First-principles data

Compound, System, Theory, Remark, "Isotropic hyperfine coupling constant A_iso of the 139La nucleus with the most spin density, charge state +1 [MHz]"
oxygen vacancy near the a-La2O3/a-HfO2 interface, "a-La2O3 side, 2.3 Å from interface 1, site with 4 La nearest neighbors", HSE06, one site in one model; this method missed its lab check, 217.5